Computed values

[r2SCAN] Ca3Zn2S5 in Pmn21: frequency of the lowest-lying optic mode at the zone centre = 26 cm-1, highest Γ-point phonon frequency without LO–TO splitting = 373 cm-1
[PBEsol] Ti4GaB6 in Cmmm: K_0 = 222 GPa
[r2SCAN] LiAgVO4 in Imma: shear modulus of elasticity = 21 GPa, Young modulus = 60 GPa
[r2SCAN] Mn3Co3Ga2 in Pmmm: spin-spiral stabilization energy relative to the most stable collinear configuration = 0.0 meV per magnetic atom, proportion of the spin-twist energy penalty cancelled by competing interactions = 30 %, angle away from parallel or antiparallel alignment for the spiral's nearest rotating spins = 0.00 °, spin rotation per unit length along the spiral propagation direction = 0 ° per nm
[r2SCAN] Au2GeMoO6 in P-1: density ρ = 7.51 g cm⁻³, ΔE vs. competing phases = 72 meV/atom, crystal binding energy relative to isolated atoms = 4.67 eV atom⁻¹
[r2SCAN] CsFe2P4 in I4/mmm: volume per atom = 19.1 A^3/atom
[r2SCAN] pyrochlore Cd2Ru2O7: largest atomic magnetic moment = 1.34 μB, μ_0M_s = 0.00 T, energy gain of the FM state over the most stable alternative spin configuration = -129 meV per magnetic atom
[r2SCAN] Fe3Sn in Pm-3m: formation energy from the elements = 0.09 eV atom⁻¹